Formula & Space group & Case & Theory & Result \\
\hline
Ge6SSe4Te & P3m1 & neutral S-on-Se antisite (site 1 of 4), 36-atom cell & TASK & calculated widest band gap in the vicinity of the Fermi level 0.549 eV; calculated gap between the highest occupied and lowest unoccupied levels 0.549 eV \\
elemental manganese & P6₃/mmc, #194 & (0001)-oriented surface, 4.0 Å thick film & MEAM (force field) & surface energy 1.3 J/m2 \\